Simulation summary

Within DFT (PBEsol), orthorhombic bismuth oxysulphide (Bi₂O₂S) [Pnnm, #58] (under 8 GPa) (remark: doubtful) is found to have a mean clamped-ion dielectric constant of 11.32 and a direction-averaged n(0) of 3.365.